First-principles data

Task: estimate the r²SCAN result for Pd2Ag5Au4 (P2/m).
Answer: absorptive part of the interband relative permittivity at 3 eV 7.4 and absorptive part of the interband relative permittivity at 5 eV 4.4

Q: What does r²SCAN give for Mg6RhCu2 (P-3m1)?
A: The absorptive part of the interband relative permittivity at 3 eV is 6.9 and the absorptive part of the interband relative permittivity at 5 eV is 3.3.